Crystal & Space group & System & Functional & Remark & Result \\
\hline
Ce2Pd2Pb & P4/mbm & (100) surface, 7.8 Å film & HSE06 & - & N(E) within ~0.2 eV of E$_{F}$ 1.010 states/eV per atom \\
C$_{4}$Hf$_{2}$NbTa & I4/mmm & - & r2SCAN & - & N(E) within ~0.4 eV of E$_{F}$ 0.262 states/eV per atom \\
V2IrC & P63/mmc & - & PBEsol & without LO-TO splitting & highest Γ-point phonon frequency 738 cm-1 \\
BaI2O6 & C2/c & (110) surface, 12.3 Å film & HSE06 & - & calculated bandgap 5.20 eV \\
Co$_{3}$GaSc$_{2}$ & P6$_{3}$/mmc & - & HSE06 & doubtful: the cells may be in different spin or electronic states, so their differences needn't come from the stated change & N(E) within ~0.4 eV of E$_{F}$ 0.551 states/eV per atom \\
Au$_{7}$Ga$_{2}$Zn$_{2}$ & Imm2 & (010)-oriented surface, film thickness 12.4 Å & PBEsol & - & E$_{surf}$ 0.76 J m-2 \\
Ba$_{3}$O$_{7}$Ru$_{2}$ & I4/mmm & substitutional chlorine on the oxygen site (Cl$_{O}$) (site 2 of 3), 3.57% Cl doping & r2SCAN & - & cell length a 4.057 Å; lattice constant c 21.51 Å; average distance from the dopant site to its nearest neighbor 2.416 Å; ΔV$_{atom}$/V$_{atom}$ 2.518 % \\
CuHf$_{2}$Pd & P4/mmm & - & PBEsol & - & V/N 17.0 Å³/atom \\
Au$_{2}$Pd$_{3}$Sn$_{2}$ & C2/m & (001)-oriented surface, film thickness 19.6 Å & r2SCAN & - & E$_{surf}$ 0.88 J m-2 \\
GeNb$_{2}$ & I4/mcm & neutral interstitial nitrogen (N$_{i}$), supercell size: 24 atoms, chemical potential limit: Nb-rich & HSE06 & doubtful: it includes the strain energy of another functional's geometry & energy of formation -0.75 eV \\
MoO$_{6}$Sc$_{2}$ & I$\bar{4}$2m & - & HSE06 & - & calculated bandgap 4.66 eV \\
SbScSe$_{3}$ & P2$_{1}$/m & - & PET-OMat-S+D3(BJ) (machine-learned potential) & - & V/N 25.6 Å³/atom \\